First-principles data

InGa5 (No. 123) by r2SCAN -> Bader partial charge averaged over In sites 0.12 e, Bader partial charge averaged over Ga sites -0.02 e
Sr6Sc2Al4O15 (No. 5) by r2SCAN -> Bader partial charge averaged over Sr sites 1.61 e, Bader partial charge averaged over Sc sites 2.11 e, Bader partial charge averaged over Al sites 2.54 e, Bader partial charge averaged over O sites -1.60 e